Simulation summary

formula; system; theory; remark; result
Ru(0001), with a quarter layer of O in hcp hollows (2×2); S atom (bonded to 2 O, and to 2 Ru of the surface) of intact adsorbed SO2, coverage 0.99 per nm²; RPBE ΔSCF on r²SCAN+rVV10 geometries; -; S 2p3/2 core-level binding energy (CLBE, Fermi-level reference, aligned to one measured peak) 164.84 eV
W(110) with half a monolayer of O adsorbed at three-fold hollows in a (2×1) pattern; "S atom (in C2H5S; bonded to C, and to 3 W of the surface) of reacted EtSH (split into C2H5S (on W) and H (on W)), adsorbate coverage of 0.88 per nm²"; PBEsol ΔSCF on r²SCAN+rVV10 geometries; "its lab check passed, but had no case like this; other products may be lower"; S 2p3/2 core-level binding energy (CLBE, Fermi-level reference, aligned to one measured peak) 162.62 eV
(SH + H)/Ge(100)-(2×1) (one pair per dimer, all SH on one side of the row); "surface S atom (bonded to H and Ge, and to Zn of the adsorbate; 0.2 Å below the adsorbate-free surface's top heavy atom) beside the adsorbed product of the step S-H* + ZnEt2 → S-ZnEt* + C2H6, adsorbate coverage of 0.78 per nm²"; r²SCAN ΔSCF on r²SCAN+rVV10 geometries; "its lab check passed, but had no case like this; the product may have lower forms"; S 2p3/2 BE (vs. E_vac of the adsorbate-free surface, one-point calibration to experiment) 167.65 eV